{"formula": "CrFe2Rh", "sg": "I-4m2, #119", "xc": "PBEsol", "remark": "doubtful", "magnetic moment per atom [μ_B/atom]": 0.7}
{"formula": "SmIrAl6", "sg": "P4/mmm, #123", "xc": "PBEsol", "remark": "not the ground state", "magnetic moment per atom [μ_B/atom]": 0.7}